Calculated properties

Ga2TeS (R3m)
functional: r2SCAN+D3(BJ)
energy of formation: -0.54 eV/atom

Pb4Se3Te (R-3m)
functional: MS1
remark: doubtful: it includes the strain energy of another functional's geometry
energy of formation: -0.47 eV/atom

PtPdW (Cmcm, No. 63)
functional: DFT (PBEsol)
energy of formation: -0.27 eV/atom

SrAuZn3 (I4mm)
functional: r2SCAN+SOC
energy of formation: -0.41 eV/atom

Fr2AsIBr4 (I4mm, No. 107)
functional: hybrid DFT (HSE06)
energy of formation: -1.21 eV/atom

TiHfS6 (Pm, No. 6)
functional: r2SCAN+D3(BJ)
energy of formation: -1.36 eV/atom

InAg5 (P-62m, No. 189)
functional: hybrid DFT (HSE06)
energy of formation: -0.05 eV/atom

Ta3VGa4 (Cm)
functional: hybrid DFT (HSE06)
energy of formation: -0.26 eV/atom

CuMoVTa (F-43m, No. 216)
functional: DFT (LDA)
energy of formation: 0.13 eV/atom

WIr (I41/amd)
functional: r2SCAN+rVV10
energy of formation: -0.14 eV/atom

Pb4GaZnCo6 (P6/mmm, No. 191)
functional: GAM
remark: doubtful
energy of formation: 0.48 eV/atom

LiRb2Cs3Sb2 (R-3m, No. 166)
functional: N12
remark: doubtful: it includes the strain energy of another functional's geometry
energy of formation: -0.25 eV/atom